Calculated properties

2-atom Ta cluster on CH3-covered Si(111) with full coverage of one CH3 on each top-layer Si atom, lowest-energy structure lying parallel to the surface
functional: r²SCAN+rVV10
remark: may include a change of the surface itself; a lower structure may have been missed
minimum intra-cluster Ta-Ta bond length: 2.21 angstrom
minimum distance to surface H atoms: 2.14 angstrom
total Bader charge of the cluster: 0.19 e
Hirshfeld-partitioned net spin moment on the supported cluster: 0.0 μB
cluster–support adhesion energy, E_adh (gas-phase cluster fixed in the adsorbed geometry as reference, positive for binding): 0.66 eV

Co (cobalt) (space group Fm-3m, no. 225), suspended (111)-oriented film, 0.2 nm in thickness,, 1 monolayer
functional: RPBE on rescaled PBEsol geometries
DOS at E_F: 2.04 states/(eV atom)